DFT results

When tetragonal V3NbSc4Si4 [I-42m, tetragonal] is calculated with AM05, the net spin moment is 0.04 μB/atom.
We ran TM on hexagonal Li2Ni3Ba [P6/mmm, hexagonal] (at the lattice parameters of BaNi3Zn2) and found that its net spin moment is 0.00 μB/atom.
We ran PBEsol+SOC on Fe2Si [P-3m1] (+1% biaxial strain in the (0001) plane, other dimensions held) and found that its net spin moment is 0.67 μB/atom.
We ran AM05 on cubic CoMoNbTi [F-43m, cubic] and found that its net spin moment is 0.00 μB/atom.